First-principles data

With detailed balance with unit sticking on r2SCAN+rVV10//rev-vdW-DF2, we obtain for cyclo[CH(SiH$_{3}$)CHCHCHCH]* on Si-terminated tetragonal MoSi$_{2}$(112) (remark: the same calculation in rev-vdW-DF2 missed its lab check on binding energies) a log10 k$_{des}$(200 °C) in s⁻¹ of -0.1, a log10 k$_{des}$(300 °C) in s⁻¹ of 3.1 and a log10 k$_{des}$(400 °C) in s⁻¹ of 5.4.

With detailed balance with unit sticking on r2SCAN+rVV10//rev-vdW-DF2, we obtain for MoBr$_{4}$ on the Si-terminated (110) surface of Mo$_{3}$Si (remark: the same calculation in rev-vdW-DF2 missed its lab check on binding energies) a log10 k$_{des}$(200 °C) in s⁻¹ of -16.0, a log10 k$_{des}$(300 °C) in s⁻¹ of -10.0 and a log10 k$_{des}$(400 °C) in s⁻¹ of -5.8.

Calculations on CH$_{3}$CH(CH$_{3}$)NC(CH$_{3}$)NC(CH$_{3}$)CH$_{3}$/Cu(111) with detailed balance with unit sticking on optB88-vdW//rev-vdW-DF2 (remark: the same calculation in rev-vdW-DF2 missed its lab check on binding energies) yield a log10 k$_{des}$(200 °C) in s⁻¹ of 8.5, a log10 k$_{des}$(300 °C) in s⁻¹ of 10.5 and a log10 k$_{des}$(400 °C) in s⁻¹ of 11.8.

With detailed balance with unit sticking on r2SCAN+rVV10//rev-vdW-DF2, we obtain for SiCl(CH3)3 adsorbed on W(110) (remark: the same calculation in rev-vdW-DF2 missed its lab check on binding energies) a log10 k$_{des}$(200 °C) in s⁻¹ of 8.0, a log10 k$_{des}$(300 °C) in s⁻¹ of 9.3 and a log10 k$_{des}$(400 °C) in s⁻¹ of 10.2.

Calculations on Ni(tmeda)Cl2 adsorbed on Al/Ni-terminated NiAl(110) (tmeda: tetramethylethylenediamine) with detailed balance with unit sticking on optB88-vdW//rev-vdW-DF2 (remark: the same calculation in rev-vdW-DF2 missed its lab check on binding energies) yield a log10 k$_{des}$(200 °C) in s⁻¹ of -1.5, a log10 k$_{des}$(300 °C) in s⁻¹ of 1.6 and a log10 k$_{des}$(400 °C) in s⁻¹ of 3.8.

Calculations on SiH$_{3}$F adsorbed on RhSi(011) (MnP type, b < a < c setting) with Si termination with detailed balance with unit sticking on optB88-vdW//rev-vdW-DF2 (remark: the same calculation in rev-vdW-DF2 missed its lab check on binding energies; some starts fell apart, so it may be short-lived) yield a log10 k$_{des}$(200 °C) in s⁻¹ of 10.7, a log10 k$_{des}$(300 °C) in s⁻¹ of 11.7 and a log10 k$_{des}$(400 °C) in s⁻¹ of 12.3.

Calculations on CH$_{2}$CNH on Ni/Si-terminated NiSi(111) with detailed balance with unit sticking on rev-vdW-DF2 (remark: this method missed its lab check on binding energies) yield a log10 k$_{des}$(200 °C) in s⁻¹ of -8.4, a log10 k$_{des}$(300 °C) in s⁻¹ of -3.6 and a log10 k$_{des}$(400 °C) in s⁻¹ of -0.3.

Calculations on SiI4 adsorbed on Co/Si-terminated CoSi(100) with detailed balance with unit sticking on r2SCAN+rVV10//rev-vdW-DF2 (remark: the same calculation in rev-vdW-DF2 missed its lab check on binding energies; an adsorbate has partly split; the slab's lower magnetic state isn't used) yield a log10 k$_{des}$(200 °C) in s⁻¹ of -20.4, a log10 k$_{des}$(300 °C) in s⁻¹ of -14.0 and a log10 k$_{des}$(400 °C) in s⁻¹ of -9.5.